O-covered Ir(111) (0.25 ML, fcc sites, 2×2), surface Ir atom (bonded to 9 Ir, and to Cl of the adsorbate; 1.2 Å below the adsorbate-free surface's top heavy atom; one of 2 alike) beside reacted NbCl5 (split into Cl4Nb (on Ir and O) and Cl (on Ir)), adsorbed at an areal density of 0.98/nm²; RPBE ΔSCF on r2SCAN+rVV10 geometries (remark: its lab check passed, but had no case like this; other products may be lower); core-level Ir 4f7/2 binding energy (from the Fermi level, calibrated to one measured line): 60.63 eV; core-level Ir 4f7/2 binding-energy shift (relative to the substrate's own line): -0.18 eV